DFT results

Q: What does r²SCAN+U give for F10 Na1 Ti3 (Fdd2, orthorhombic)?
A: The E_form is -3.60 eV/atom.

Q: What does r²SCAN+rVV10 give for CsTbGeS4 (P21)?
A: The energy offset between the first and second valence bands is 0.03 eV.

Task: estimate the r2SCAN result for perovskite LaErO3.
Answer: bulk/shear modulus ratio 2.15, longitudinal sound velocity 5.62 km s⁻¹, transverse acoustic velocity 3.01 km s⁻¹, mean sound velocity v_m 3.36 km s⁻¹, characteristic Debye temperature Θ 407 K and minimum lattice contribution to the thermal conductivity 1.1 W/m-K

Q: What does r2SCAN give for Ge6 Os7 Sc4 (Im-3m, cubic)?
A: The E_form is -0.48 eV/atom.

Q: What does r²SCAN+rVV10 give for Ba2 Bi1 Na3 Sb2 Yb1 (Amm2, orthorhombic)?
A: The cell volume per atom is 32.7 Å³ per atom.

Task: estimate the r2SCAN result for Ni1 Si2 Ta2 (C2/m, monoclinic).
Answer: unscreened plasma energy of the conduction electrons 2.30 eV, smallest principal Drude plasma energy ħω_p 2.15 eV, lowest volume plasmon energy E_p 21.15 eV, solar absorptance of an opaque sample 46 %, visible light transmittance of a 10 nm film 23 % and width of the energy range where the principal components of Re ε differ in sign 0.00 eV

Q: What does r2SCAN give for Co2 Mn1 Ru1 (P4/mmm, tetragonal)?
A: The Im ε_inter at ħω = 0.5 eV is 42, the Im ε_inter at ħω = 0.75 eV is 43, the Im ε_inter at ħω = 1 eV is 41, the Im ε_inter at ħω = 1.25 eV is 42, the Im ε_inter at ħω = 1.5 eV is 46 and the Im ε_inter at ħω = 2 eV is 50.

Q: What does r²SCAN+rVV10 give for Bi1 I6 Ir1 (C2, monoclinic)?
A: The centroid of the occupied I 5p PDOS (E_VBM = 0) is -2.31 eV.

Task: estimate the r²SCAN+rVV10 result for Br8 Cs3 Hg2 Tl1 (P-3m1, trigonal).
Answer: energy offset between the first and second valence bands 0.80 eV

Q: What does r²SCAN+U give for Co3 Li4 O16 P4 V1 (Pm, monoclinic)?
A: The mean Bader basin volume V_Bader of Li is 3.1 Å³, the mean Bader basin volume V_Bader of Co is 9.7 Å³, the mean Bader basin volume V_Bader of V is 10.5 Å³, the mean Bader basin volume V_Bader of P is 2.8 Å³ and the mean Bader basin volume V_Bader of O is 13.9 Å³.

Q: What does r2SCAN give for Ga1 Nb1 Ru1 (P63/mmc, hexagonal)?
A: The Nb 4d orbital occupancy per atom is 4.1, the barycentre of the filled part of the Nb 4d band referenced to the Fermi energy is -2.52 eV, the Ru 4d orbital occupancy per atom is 7.4, the barycentre of the filled part of the Ru 4d band referenced to the Fermi energy is -2.26 eV, the Ga 4s orbital occupancy per atom is 1.0 and the barycentre of the filled part of the Ga 4s band referenced to the Fermi energy is -7.38 eV.

Task: estimate the r2SCAN result for NiAl2Si2 (Immm).
Answer: reflectance at 450 nm 56 %, reflectance at 550 nm 53 %, reflectance at 633 nm 52 % and reflectance at 650 nm 52 %

Task: estimate the r2SCAN result for Nb1 Sb2 Ti5 (P-4m2, tetragonal).
Answer: net magnetization 0.36 T and electron spin polarisation at ε_F -10 %

Task: estimate the r²SCAN+rVV10 result for ordered Mg0.5Zn0.5Te (Pmn21, orthorhombic).
Answer: modulus of hydrostatic compression 44.4 GPa

Q: What does r²SCAN+rVV10 give for Mg3GeI8 (R-3m)?
A: The calculated band gap is 2.73 eV.

Q: What does r²SCAN+U+rVV10 give for Cl8 Co2 Cr1 K1 (R-3, rhombohedral)?
A: The E_form is -1.31 eV/atom.

Q: What does r2SCAN give for Ga4 La3 Ni7 (C2/m, monoclinic)?
A: The Im ε_inter at ħω = 3 eV is 13 and the Im ε_inter at ħω = 5 eV is 6.9.

Task: estimate the r²SCAN+rVV10 shifted to the HSE06 gap result for GdOI (P4/nmm).
Answer: refractive index n (λ → ∞) 2.11, ε_∞ 4.45, optical constant n at 589 nm 2.16, Δn(λ → ∞) 0.104, birefringence value (Δn) at λ = 589 nm 0.114 and Abbe number 30

Task: estimate the r2SCAN result for La2 O1 S2 (Ibam, orthorhombic).
Answer: closest La–O contact distance 2.38 Å and closest La–S contact distance 2.91 Å

Task: estimate the r²SCAN+U result for Cs2FeO4 (Pnma).
Answer: Cs 5p orbital occupancy per atom 5.9, centroid of the occupied Cs 5p PDOS (E_VBM = 0) -6.66 eV, Fe 3d orbital occupancy per atom 5.7, centroid of the occupied Fe 3d PDOS (E_VBM = 0) -4.78 eV, O 2p orbital occupancy per atom 4.8 and centroid of the occupied O 2p PDOS (E_VBM = 0) -2.23 eV

Task: estimate the r2SCAN result for MgPd4Ga3 (R-3m).
Answer: reflectance at 450 nm 37 %, reflectance at 550 nm 40 %, reflectance at 633 nm 72 % and reflectance at 650 nm 78 %

Q: What does r2SCAN give for Co10 Mn4 Si5 V1 (R-3m, rhombohedral)?
A: The shear modulus of elasticity is 127 GPa, the Young's modulus E is 322 GPa, the Poisson's ratio (μ) is 0.27, the ρ is 7.57 g/cm^3, the modulus of hydrostatic compression is 234 GPa and the universal anisotropy is 0.48.

Q: What does HSE06 give for Ca2 Mn2 O7 (P-1, triclinic)?
A: The calculated E_g^dir is 3.11 eV.

Q: What does r2SCAN give for Ga1 In1 La1 Y1 (F-43m, cubic)?
A: The Ga 4p orbital occupancy per atom is 2.0 and the barycentre of the filled part of the Ga 4p band referenced to the Fermi energy is -1.74 eV.

Task: estimate the r²SCAN+rVV10 result for FrCmSe2 (R-3m).
Answer: convex hull distance ΔE_hull 0.0 meV/atom, ρ 7.64 g/cm^3, total magnetization 0.00 μB per formula unit and formation enthalpy with spin-orbit coupling -1.881 eV/atom

Task: estimate the r²SCAN+U result for Mg2MnAsO6 (P1).
Answer: electron effective mass m_n* (density of states) 7.0 mₑ, effective density of states at the conduction band edge at 300 K 4.7e+20 cm^-3, E(next same-spin CB) − E(lowest CB) 1.53 eV, effective hole mass 11 mₑ, hole density-of-states effective mass 18 mₑ and effective density of states in the valence band at 300 K 1.9e+21 cm^-3

Task: estimate the r²SCAN+U result for Br8 Na2 Sr1 U1 (P2/m, monoclinic).
Answer: hole eff. mass (16° from bc-plane normal) 4.3 mₑ, m_h at 16° to [001] 9.5 mₑ and effective mass of holes in the b direction 20 mₑ

Q: What does r²SCAN+U+rVV10 give for RbCo2PdBr8 (P-1)?
A: The Br 4p orbital occupancy per atom is 5.4 and the centroid of the occupied Br 4p PDOS (E_VBM = 0) is -2.33 eV.

Task: estimate the r2SCAN result for Na1 Pd3 Si2 (Imm2, orthorhombic).
Answer: reflectance at 450 nm 43 %, reflectance at 550 nm 48 %, reflectance at 633 nm 54 % and reflectance at 650 nm 55 %

Q: What does r²SCAN+rVV10 give for As1 Hg1 (R-3m, rhombohedral)?
A: The electron effective mass m_n* (density of states) is 0.81 mₑ, the effective density of states at the conduction band edge at 300 K is 1.8e+19 cm^-3, the energy of the next conduction band above the lowest one is 0.56 eV, the effective hole mass is 0.22 mₑ, the hole density-of-states effective mass is 1.6 mₑ and the effective density of states in the valence band at 300 K is 5e+19 cm^-3.

Task: estimate the r²SCAN+rVV10 result for Rh1 Sb2 Sr6 (P-62m, hexagonal).
Answer: volume scaling exponent of the magnetic moment 2.20 and modulus of hydrostatic compression 32.7 GPa

Q: What does r²SCAN shifted to the HSE06 gap give for Re3S4Br (P21/c)?
A: The calculated absorption threshold measured from the band-gap energy is 0.07 eV, the direct absorption onset at α = 10 μm⁻¹ is 3.00 eV, the absorption coefficient at 589 nm from direct transitions is 0.00 per μm and the ideal solar cell efficiency for a 0.5 μm thick absorber with direct absorption only is 11.0 %.